DFT results

Within scalar-relativistic r2SCAN, the isolated neutral Ne–Cr diatomic system (unrestricted formalism, lowest electronic state obtained) is found to have an expectation value of S² at a separation of 2.6 Å of 12 and an expectation value of S² at a separation of 2.8 Å of 12.

the gas-phase protolysis Ru(EtCp)(dmpd) + HCOOH → Ru(EtCp)(HCOO) + Hdmpd (Hdmpd: 2,4-dimethyl-1,3-pentadiene, dmpd: 2,4-dimethylpentadienyl) was studied in ωB97M-V//ωB97X-D3(BJ) (remark: this method missed its lab check on transition metals' reaction enthalpies), where its reaction enthalpy ΔHr (298 K) equals 108.7 kJ/mol, its free enthalpy of reaction ΔrG at 100 °C and 1 bar equals 84.9 kJ/mol, its free enthalpy of reaction ΔrG at 200 °C and 1 bar equals 79.2 kJ/mol, its free enthalpy of reaction ΔrG at 300 °C and 1 bar equals 73.6 kJ/mol and its free enthalpy of reaction ΔrG at 400 °C and 1 bar equals 68.0 kJ/mol.

Within B3LYP-D4/C-PCM, the second transition state in the aqueous cleavage of the Si-O bond of Si(OSiH3)2(OH)-OSiH3 (a cluster model of SiO2) by water (helped by H2PO4⁻) (3 further explicit waters, etchant at 1 mol/L, associative path; at this point: H transfer) is found to have a r(Si–O_leaving) of 1.781 angstrom and an unsigned wavenumber of the imaginary mode of 583 cm^-1.

Within DD-RSH-CAM, Bi on Al's site in wurtzite AlN [P63mc] (remark: spin-orbit coupling matters here, and is left out) is found to have a (+2/+1) double donor level above the valence band of 2.62 eV, a (+2/+1) double donor level below the conduction band of 3.78 eV, a (+1/0) donor level above the valence band of 3.34 eV and a (+1/0) donor level below the conduction band of 3.06 eV.